First-principles data

## InGaZnO4 in a low-density amorphous state at 5.24 g/cm³, Ga atom (neighbours O at 1.82, 1.83, 1.85 and 1.89 Å; nearest metal Zn at 3.13 Å; 4.71 Å from the defect) at an O vacancy (charge +1; the missing O was bonded to 2 Ga and 1 Zn; nearest metals Ga at 1.8 Å, Zn at 2.1 Å, Ga at 2.7 Å, Zn at 3.1 Å and Zn at 3.6 Å)
HSE06 on r²SCAN geometries results
remark: a learned potential made the glass; this form is never the stable one in HSE06
s-orbital spin population in the atom's PAW sphere: 0.003 electrons
spin-up minus spin-down p occupancy of the atom's PAW sphere: 0.003 electrons
d-orbital spin population in the atom's PAW sphere: 0.001 electrons